DFT results

With HISS, we obtain for a near-interfacial (V_O + 2 H) defect in the a-Al2O3/bixbyite In2O3(001) heterostructure (7.3 Å into the bixbyite In2O3 from interface 1) (remark: one site in one model; the passivant doesn't stay bonded at the defect; an unsure charge correction; the same calculation in HSE06 missed its lab check) an ε(+4/+2) relative to the valence band maximum of bixbyite In2O3 of 2.88 eV.